First-principles data

We ran r2SCAN on Y₂ScInN₄ (Cmmm, no. 65) ((001)-plane biaxial strain: +1.2%) and found that its maximum first-shell N–neighbour separation r_max is 2.530 angstrom and its strain component in the direction normal to (001) is -0.581 %.
When Ag₂Al₅ (C2/m, no. 12) (using the Co₂Al₅ cell parameters) is calculated with r2SCAN, the avg. NN distance rNN is 2.602 angstrom and the ⟨d⟩ from the Ag site to its 12 NNs is 2.643 angstrom.
When Mg₄ZnO₅ (R3̄m, no. 166) ((0001)-plane biaxial strain: +0.8%) is calculated with HSE06+BSE, the binding energy of the lowest zero-momentum exciton is 0.639 eV and the 589 nm refractive index with excitonic contributions included is 1.869.
When Pt₃ZnO₆ (Cmmm, no. 65) is calculated with PBEsol, the formation enthalpy is -0.78 eV atom⁻¹.
We ran PET-OMat-S (machine-learned potential) on ScInN₂ (P3m1, no. 156) and found that its bulk modulus is 128 GPa.
We ran vdW-DF-cx on InAlN₂ (P3m1, no. 156) (+1% [0001] uniaxial strain) and found that its harmonic mean of the directional hole effective masses is 0.403 m0.
We ran PBEsol on YCuOS (P4/nmm) and found that its average electron effective mass is 0.31 m0.
When Cd₂Zn₃S₂Te₃ (R3m, no. 160) (at 1.5 GPa) is calculated with Stillinger-Weber (force field), the atomic volume is 26.2 Å³ per atom.
When Al₂CO (aluminum monoxycarbide) (I4̄2d, no. 122) is calculated with DSH, the calculated lowest direct bandgap is 3.834 eV.
When Be4Si3CN8 (C2) (-1.2% uniaxial strain along [001]) is calculated with EV93, the calculated band gap is 3.82 eV.
We ran HSE06 on ZrSe (Cmcm, no. 63) (remark: doubtful: it includes the strain energy of another functional's geometry) and found that its formation enthalpy is -1.47 eV atom⁻¹.
We ran PET-OMAD-S (machine-learned potential) on Mg₂BeHgZn₂Te₃S₃ (P1, no. 1) and found that its atomic volume is 24.4 Å³ per atom.
When BaAg₂As₂ (I4/mmm, no. 139) (using the BaAg₂Si₂ cell parameters) is calculated with HSE06, the calculated band gap is 0.00 eV.
When Cu₂SiS₃ (Cmc2₁, no. 36) (+2.25% equibiaxial strain in (010), other strain components zero) is calculated with PBEsol, the energy relative to the unstrained structure is 11.27 meV/atom and the mean in-plane normal stress in the tension-positive convention is 4.470 GPa.
When ZrCu₂Ga (Fm3̄m, no. 225) (uniaxially strained by -2.25% along [111], zero transverse strain) is calculated with SevenNet-0 (machine-learned potential), the energy relative to the unstrained structure is 3.388 meV/atom and the longitudinal stress in uniaxial tension (+) or compression (−) is -3.315 GPa.
We ran WC on MgSn₂S₂Se (I4/mmm, no. 139) (remark: doubtful: it includes the strain energy of another functional's geometry) and found that its formation enthalpy is -0.72 eV atom⁻¹.